First-principles data

When an O atom (bonded to 2 In and 2 Ga; 1.77 Å from the defect) at an O vacancy holding one H (charge +1; as H on metal; the missing O was bonded to 3 Ga; nearest metals Ga at 1.6 Å, Ga at 2.1 Å, Ga at 2.7 Å, Ga at 2.8 Å and In at 3.3 Å) in amorphous InGaZnO4 generated with a cooling rate of 3 K/ps is calculated with LAK on r2SCAN geometries (remark: such values missed their lab check; a learned potential made the glass; includes a lasting rearrangement of the glass), the ¹⁷O quadrupolar coupling constant C_Q is 2.80 MHz.